Calculated properties

We ran MACE-MPA-0 (machine-learned potential) on PbSi2CGe2 (space group Imm2) and found that its bulk modulus is 42 GPa.